First-principles data

PbCaTi2O6 [Pmm2], on the lattice of BaCaTi2O6
functional: DFT (PBEsol)
mean distance to the closest neighbouring atom: 1.993 angstrom
average of the 12 shortest interatomic distances from the Pb site: 2.852 angstrom

ordered Hf0.5Ti0.5O2 [Pmc21, #26], -1.5% biaxial strain parallel to (100)
functional: DFT (PBEsol)
lowest q = 0 optical phonon frequency ν_opt (minus sign if imaginary): 40.54 cm^-1
mean electronic dielectric constant ε_∞: 3.737
directionally averaged long-wavelength refractive index: 1.933
experimental value: Hf0.5Ti0.5O2 (orthorhombic, Pbcn): refractive index 2.2 (film, at 550 nm, annealed, XPS Hf:Ti 0.38:0.62)

TiAgAl [P3m1]
functional: DFT (PBE)
ΔH_f: -0.06 eV/atom

lead-tin yellow type I (Pb2SnO4) [P42/mbc, #135], -2.4% biaxial strain parallel to (100)
functional: CHGNet 0.3.0 (machine-learned potential)
strain energy: 1.099 meV/atom
mean in-plane normal stress in the tension-positive convention: -0.979 GPa